Calculated properties

titanium disilicide (Fddd, orthorhombic), Ag randomly substituted for Ti, 6.2 per 100 lattice sites, or 19% of the Ti sites
functional: PBEsol
shortest distance from Ag to the nearest Ag: 3.00 Å
shortest distance from Ag to the nearest Ti: 3.02 Å
shortest distance from Ag to the nearest Si: 2.50 Å
shortest distance from Ti to the nearest Ti: 3.12 Å
shortest distance from Ti to the nearest Si: 2.45 Å
shortest distance from Si to the nearest Si: 2.40 Å